| crystal | symmetry | case | functional | remark | result | experiment |
|---|---|---|---|---|---|---|
| Cd3ZnS4 | P3m1 | +1.2% biaxial strain in the (0001) plane | LDA | - | electron effective mass 0.12 mₑ | - |
| indium monotelluride | - | sheet | PBEsol | without LO-TO splitting | highest optical phonon frequency at Γ 205 cm-1 | - |
| molybdic oxide-II | #11 | - | LDA | doubtful: it includes the strain energy of another functional's geometry | enthalpy of formation -2.25 eV per atom | MoO3 (MoO3 type, Pnma): formation enthalpy -745.6 kJ/mol (298 K) |
| Au2In3Sn | #166 | R-3m order with 25% unlike pairs | PBEsol | - | volume 23.6 Å³/atom | - |